Simulation summary

crystal  case  functional  remark  result
one N atom replacing one O atom in amorphous Ga-Zn oxide (Ga:Zn atomic ratio 5:1)  at an O site originally bonded to Ga at 1.81 Å, Ga at 1.92 Å, Zn at 2.02 Å  HISS  a learned potential made the glass; not checked against measurements, and a related check on crystals missed; a single hole may be bound too weakly; one site in one model  U_eff 0.15 eV
Si cluster model Si(OH)<sub>3</sub>-SiH<sub>2</sub>SiH<sub>3</sub> undergoing Si-Si oxidation by aqueous peroxyacetic acid  3 further explicit waters, etchant at 1 mol/L, multistep oxidation  ωB97M-V/C-PCM//B3LYP-D4  this method missed its lab check  largest free energy barrier at 25 °C measured from the reactants or any preceding minimum 78.4 kJ/mol; log10 of the per-bond transition state theory rate in s⁻¹ at 25 °C in 1 M etchant -0.9
P substituting for Cu at the Σ5 (310)[001] symmetric tilt grain boundary in fcc Cu  one P atom per 0.20 nm² of boundary, pulled along its normal at 0 K with the lateral lattice held, 40-site bicrystal 3.6 Å across at its narrowest with boundaries 12 Å apart, strain counted from the clean bicrystal's length, tension positive  DFT (r2SCAN)  not fully relaxed  σ<sub>n</sub> at ε = 15% 8.6 GPa; σ<sub>n</sub> at ε = 21% 7.5 GPa
product complex of the gas-phase ligand exchange ScCp2Cl + GeH4 → ScHCp2 + GeH3Cl  singlet  r²SCAN-D4//ωB97X-D3(BJ)  not checked against measurements  ΔH_298 with respect to the isolated reactants 85.3 kJ/mol